RPBE on rescaled r²SCAN geometries predicts that decohesion at a (111) layer of interstitial hydrogen atoms in Rh [Fm-3m] (5.33 H atoms/nm² (1 per 3 primitive surface cells), charge-neutral supercell, cleaved between atomic layers 2.19 Å apart) (remark: not checked against measurements; may be of another magnetic state) has an energy per unit cross-sectional area to cleave into two relaxed surfaces of 3.04 J/m².
rev-vdW-DF2 predicts that the reaction Si₃H₈* → SiH₃SiH₂* + SiH₃* on Si-terminated tetragonal MoSi₂(112) precovered with 14.5 F per nm² (1.24 nm² of surface per periodic cell) (remark: this method missed its lab check on clean surfaces' barriers; the surface itself rearranges; the layer rearranges into a higher form than its reference, and a lower one may exist; an adsorbed state may be short-lived; the layer has a lower arrangement that the search missed; counts from the reactant's rearranged layer; may include a further rebuilding of the surface; no saddle, and the path may rise further) has a maximum energy along the proposed path relative to the separately adsorbed products of 1.84 eV.
PBEsol gives the band of the O-H stretch of hydrogen-bonded OH bonded to Si (the lower in wavenumber of 2 such; one mode per cell) at the reacting site before the step Sn-O-H* + HfCl4 → Sn-O-HfCl3* + HCl (earlier: SnCl4 binds at O-H and loses Cl as HCl, then H2O replaces the grafted group's Cl with OH, releasing HCl (three times)) on α-cristobalite SiO2(101) with 4.9 single silanols per nm² (1.6 nm² cell) (remark: not checked against measurements) an IIR per cell (E ⊥ surface) of 170 km/mol.
rev-vdW-DF2 predicts that Ru(acac)3(ads) → Ru(CH₃C(O)CHC(CH₂)O)(acac)2(ads) + H(ads) on B-precovered Ru(10-15) (10.6 B/nm²) (1.69 nm² cell, acac: acetylacetonate) (remark: the surface itself rearranges; the search may have missed a lower arrangement of the layer) has a carbon-hydrogen distance in the activated complex (bond being broken) of 1.56 Å, a rigid-slab imaginary frequency at the first-order saddle point, given as a positive number of 835 cm^-1, a q_Bader(ads) at the TS of -0.47 e and a ZPE difference between transition state and initial state of -0.13 eV.